DFT results

r2SCAN run on YBiMg2O6 (R3) finished: root-mean-square displacement of Y along one axis at 0 K = 0.036 angstrom, root-mean-square displacement of Bi along one axis at 0 K = 0.026 angstrom, root-mean-square displacement of Mg along one axis at 0 K = 0.050 angstrom, root-mean-square displacement of O along one axis at 0 K = 0.055 angstrom
HSE06 run on monoclinic LaHfF₇ (lanthanum hafnium fluoride) (P2₁) finished: ε∞ = 2.10, optical index n = 1.45, optical anisotropy Δn = 0.008, R (below Eg) = 0.034, optical polarizability = 9.99 Å³ per formula unit
r2SCAN run on LiGe2N3 (Cmc21) finished: cV(298 K) = 0.517 kJ/(kg K)
r²SCAN and r²SCAN+rVV10 run on AsS2 (P21) finished: εs = 10.3